First-principles data

Within PET-OMat-S (machine-learned potential), monoclinic PdPtBa2(010) (space group P2_1/m) (d_slab = 9.2 Å) is found to have a surface energy of 0.49 J/m2.
The (100) surface of CoPd3 (space group I4/mmm) (5.7 Å film) was studied in GGA-PBEsol, where its surface energy equals 2.06 J/m2.